Simulation summary

AlB7Sb8 (space group Imm2) / PET-OMat-S (machine-learned potential) / polycrystalline longitudinal sound velocity 5.065 km/s / transverse elastic wave velocity in the polycrystal 2.900 km/s / elastic Debye temperature θ_D 348.0 K
NaLiMnBr2Cl2 (space group Pm) / DFT (PBEsol) / polycrystalline longitudinal sound velocity 3.356 km/s / transverse elastic wave velocity in the polycrystal 1.931 km/s / elastic Debye temperature θ_D 223.2 K
HfZn3Al2Ga (space group C2/m) / DFT (PBEsol) / polycrystalline longitudinal sound velocity 4.866 km/s / transverse elastic wave velocity in the polycrystal 2.807 km/s / elastic Debye temperature θ_D 357.1 K
CaPo (space group Fm-3m) / GAM / polycrystalline longitudinal sound velocity 3.034 km/s / transverse elastic wave velocity in the polycrystal 1.761 km/s / elastic Debye temperature θ_D 173.7 K
Cs2TlMnCl6 (space group Fm-3m) / SevenNet-l3i5 (machine-learned potential) / polycrystalline longitudinal sound velocity 2.912 km/s / transverse elastic wave velocity in the polycrystal 1.446 km/s / elastic Debye temperature θ_D 151.7 K
Co2PdNi6 (space group C2/m) / DFT (PBEsol) / polycrystalline longitudinal sound velocity 6.132 km/s / transverse elastic wave velocity in the polycrystal 3.282 km/s / elastic Debye temperature θ_D 491.9 K
Ca2NiO4 (space group Fd-3m) / MACE-MPA-0 (machine-learned potential) / polycrystalline longitudinal sound velocity 6.493 km/s / transverse elastic wave velocity in the polycrystal 3.096 km/s / elastic Debye temperature θ_D 432.8 K
CsRb3Pd2Se4 (space group Cm) / DFT (PBEsol) / polycrystalline longitudinal sound velocity 3.000 km/s / transverse elastic wave velocity in the polycrystal 1.591 km/s / elastic Debye temperature θ_D 171.7 K